- hexagonal Nb₄C₂PS (P6̄m2), S_P⁰ center, +2.4% biaxial strain in the (0001) plane, 32-atom supercell: PBEsol density of states within about 0.4 eV of the Fermi level 0.400 states/eV per atom